Formula, Symmetry, System, Functional, Computed band gap E_g [eV]
ordered In0.5Al0.5P0.5Sb0.5, "P21/m, no. 11", "(001)-oriented surface, 9.7 Å film", r2SCAN meta-GGA, 0.0
SrWO4, "P2/c, no. 13", "(010)-oriented surface, 5.8 Å film", r2SCAN meta-GGA, 5.2
Rb2O4ICl, C2/m, -, HSE06 hybrid DFT, 3.1
Pu2ZnGa3, R-3m, -, HSE06 hybrid DFT, 0.0
Po3Bi2, "R-3m, no. 166", "free-standing 2D crystal, 3 layers", HSE06+D3(BJ), 0.3
ordered Sn0.5Si0.25Ge0.25SSe, "P-1, no. 2", -, HSE06+D3, 0.8
Fe2Al, "P-3m1, no. 164", "(0001)-oriented surface, 5.1 Å film", DFT (PBEsol), 0.0
SrCuGe, P-6m2, "(11-20) surface, 10.4 Å film", DFT (PBEsol), 0.0
HfNb2C3, "P-3m1, no. 164", -, HSE06 hybrid DFT, 0.0
Mg2YAu2, "I4/mmm, no. 139", "(100)-oriented surface, 6.1 Å film", HSE06 hybrid DFT, 0.0
TaMoAs2, "P-3m1, no. 164", -, HSE06 hybrid DFT, 0.0
ordered Sn0.5Ge0.5, "P63mc, no. 186", "(10-10)-oriented surface, 11.2 Å film, hydrogen-capped", DFT (PBEsol), 0.3
Pd7SnGe2, "I4/mmm, no. 139", "(100)-oriented surface, 6.0 Å film", HSE06 hybrid DFT, 0.0
Ru4NiSi5, C2/m, -, DFT-LDA, 0.0
InGaSe3, "C2/m, no. 12", "free-standing 2D crystal, 2 layers", EV93, 1.4
Y2ZrAs3, "I4/mmm, no. 139", -, r2SCAN+D3(BJ), 0.0